Computed values

[DFT-r2SCAN] cubic diamond (C), Sc on a lattice site (Sc(C)): d_min(Sc–C), q = +2 = 1.81 angstrom, magnitude of the Sc displacement from its lattice site for defect charge +2 = 0.50 angstrom, d_min(Sc–C), q = +1 = 1.82 angstrom, magnitude of the Sc displacement from its lattice site for defect charge +1 = 0.44 angstrom, d_min(Sc–C), q = 0 = 1.84 angstrom, magnitude of the Sc displacement from its lattice site for defect charge 0 = 0.39 angstrom
[DFT-r2SCAN] 4H-SiC (space group P63mc), Sc on C's site, on the 2b site with 4 Si neighbours at a mean 1.88 Å: d_min(Sc–C), q = +3 = 2.19 angstrom, magnitude of the Sc displacement from its lattice site for defect charge +3 = 1.52 angstrom, d_min(Sc–C), q = +2 = 2.20 angstrom, magnitude of the Sc displacement from its lattice site for defect charge +2 = 1.51 angstrom, d_min(Sc–C), q = +1 = 2.19 angstrom, magnitude of the Sc displacement from its lattice site for defect charge +1 = 1.47 angstrom